Calculated properties

Task: estimate the DFT (PBEsol) result for Ba$_{2}$CuAgNi$_{2}$F$_{12}$ [No. 5].
Answer: reflectance at 589 nm 6.076 %, refractive index at 589 nm 1.654, imaginary part of the refractive index at 589 nm 0.027, refractive index at 193 nm 1.641 and imaginary part of the refractive index at 193 nm 0.360

Task: estimate the r2SCAN meta-GGA result for substitutional antimony on the aluminum site (site 1 of 3) in MoAl$_{5}$ [No. 182] (substitution level 1/30).
Answer: average DOS within approximately ±0.4 eV of the Fermi level 0.218 states/eV per atom

Task: estimate the r2SCAN meta-GGA result for Ba$_{2}$Mg$_{5}$Ag$_{5}$ [No. 47].
Answer: calculated bandgap energy 0.0 eV

Task: estimate the WC result for the (110) surface plane of NbW$_{2}$Mo [No. 216] (9.0 Å slab) (remark: doubtful: it includes the strain energy of another functional's geometry).
Answer: surface energy σ 3.3 J/m^2

Task: estimate the Hartree-Fock result for SbAlO$_{3}$ [No. 160].
Answer: volume per atom 12 Å3/atom

Q: What does DFT (PBEsol) give for substitutional yttrium on the calcium site in okayamalite (Ca$_{2}$B$_{2}$SiO$_{7}$) (substitution level 1/8) (remark: doubtful: the cell isn't fully relaxed)?
A: The total spin moment per cell is 0.939 μ_B and the largest local magnetic moment (spin contribution) is 0.177 μ_B.

Q: What does DFT (PBEsol) give for HoCuPb [No. 186]?
A: The volume per atom is 22 Å3/atom.

Q: What does HSE06 hybrid DFT give for RuCoNi$_{2}$ [No. 166]?
A: The average DOS within approximately ±0.2 eV of the Fermi level is 0.603 states/eV per atom, the spin polarization around the Fermi energy is -59.23 % and the largest local magnetic moment (spin contribution) is 2.110 μ_B.

Q: What does DFT (PBEsol) give for the (001) surface plane of Ca$_{4}$IrZn [No. 15] (5.5 Å slab)?
A: The average DOS within approximately ±0.2 eV of the Fermi level is 0.865 states/eV per atom.

Task: estimate the HISS result for the ScNaGe₂O₆ (001) surface [C2/c] (film thickness 8.0 Å) (remark: doubtful: it includes the strain energy of another functional's geometry).
Answer: surface energy σ 1.3 J/m^2

Q: What does r2SCAN+SOC give for the (101) surface plane of Ti$_{4}$IrRh [No. 123] (11.6 Å slab)?
A: The calculated bandgap energy is 0.0 eV.

Task: estimate the r2SCAN meta-GGA result for neutral carbon in an interstitial position in Ba$_{8}$Sr$_{6}$Ir [No. 148] (30-site supercell).
Answer: maximum host-atom displacement 0.332 angstrom

Task: estimate the r2SCAN+SOC result for the (101) surface of Hf4AlP [P4/mcc] (8.2 Å film).
Answer: average DOS within approximately ±0.2 eV of the Fermi level 0.729 states/eV per atom

Task: estimate the SG4 result for the (100) surface plane of ordered AgTe$_{0.5}$S$_{0.5}$ [No. 36] (4.4 Å slab).
Answer: calculated lowest direct bandgap 1.299 eV

Task: estimate the r2SCAN+rVV10 result for the (100) surface plane of ordered InAs$_{0.2}$Sb$_{0.8}$ [No. 44] (9.1 Å slab).
Answer: VBM depth below vacuum 4.9 eV

Task: estimate the r2SCAN+D3(BJ)-ATM+SOC result for TiIrGa$_{5}$ [No. 123].
Answer: average DOS within approximately ±0.4 eV of the Fermi level 0.428 states/eV per atom

Task: estimate the DFT (PBEsol) result for substitutional phosphorus on the oxygen site (site 2 of 3) in Ca$_{3}$TeO$_{6}$ [No. 14] (substitution level 1/24).
Answer: substitution energy E$_{sub}$ 6.5 eV

Task: estimate the vdW-DF2 result for LaPdGaAl [No. 160].
Answer: average DOS within approximately ±0.4 eV of the Fermi level 0.720 states/eV per atom

Task: estimate the DFT (PBEsol) result for IrPt4Ni7 [P-3m1].
Answer: average DOS within approximately ±0.4 eV of the Fermi level 1.481 states/eV per atom, spin polarization around the Fermi energy -41.81 %, isotropic shear modulus μ (Hill approximation) 115.3 GPa, Young's modulus E in the Hill approximation 300.6 GPa, C$_{11}$ 451.5 GPa and C$_{12}$ 189.8 GPa

Task: estimate the r2SCAN meta-GGA result for MgGa6Al [P4/mmm].
Answer: formation energy from the elements 0.0 eV/atom

Task: estimate the HSE06 hybrid DFT result for substitutional zinc on the aluminum site (site 4 of 4) in InAl$_{2}$P$_{3}$ [No. 156] (substitution level 1/16).
Answer: calculated width of the largest electronic gap close to E$_{F}$ 1.929 eV and calculated highest occupied to lowest unoccupied eigenvalue gap 0.000 eV

Q: What does DFT (PBEsol) give for Ta$_{2}$NbRh$_{2}$Co$_{7}$ [No. 99]?
A: The average DOS within approximately ±0.4 eV of the Fermi level is 0.998 states/eV per atom.

Q: What does HSE06 hybrid DFT give for Ga3Al5P8 [Amm2]?
A: The calculated width of the largest electronic gap close to E$_{F}$ is 2.259 eV and the calculated highest occupied to lowest unoccupied eigenvalue gap is 2.259 eV.

Q: What does HSE06 hybrid DFT give for the (100) surface of AuAg2Sn [I-4m2] (4.3 Å film)?
A: The calculated bandgap energy is 0.0 eV.